DFT results

Formula & Case & Theory & Remark & log10(k$_{rev}$/s⁻¹) at 400 °C \\
\hline
pristine W(110) & reaction MoCl5 → MoCl4* + Cl* at a full inhibitor layer of (dimethylamino)trimethylsilane (bound by SiMe3(NMe2) → SiC5H14N* + ½ H2; 2.0 per nm²), 1.48 nm² cell, gas at 10 Pa & transition-state theory on rev-vdW-DF2//r2SCAN+rVV10 & not checked against measurements; from a constrained structure, not a true saddle; the inhibitors move aside, over an unknown barrier; with estimated vibrations & 11.8 \\